DFT results

HSE run on NbO2 (P21/c) finished: calculated smallest valence-to-conduction band separation at the same k-point = 1.57 eV
r²SCAN run on La2Fe2GaGe3 (P1, No. 1) finished: ρ = 6.95 g cm⁻³, energy relative to competing phases = 43 meV atom⁻¹, atomisation energy per atom = 4.54 eV atom⁻¹, density of states at the Fermi level = 0.38 per eV per atom
r²SCAN run on VMnH4 (P4/mmm, No. 123) finished: elastic shear modulus = 53 GPa, modulus of elasticity = 136 GPa
r²SCAN+DMFT at 600 K with a fixed double counting, paramagnetic run on Hf3V7CrAl (P3m1, No. 156), double counting: fixed, bands: r2scan, kelvin: 600 finished: band gap of the paramagnetic state from DMFT = 0.0 eV, DMFT mass enhancement = 1.28, long-lived local magnetic moment (DMFT) = 1.02 Bohr magnetons, DMFT instantaneous local magnetic moment = 2.54 Bohr magnetons